DFT results

crystal & system & theory & B–S nearest-neighbour bond length for charge +3 [angstrom] & B–S nearest-neighbour bond length for charge +1 [angstrom] & B–S nearest-neighbour bond length for charge 0 [angstrom] & B–S nearest-neighbour bond length for charge -1 [angstrom] \\
\hline
zinc-blende ZnS & B$_{\mathrm{i}}$ defect & DD-RSH-CAM & 1.82 & 1.65 & 1.71 & 1.78 \\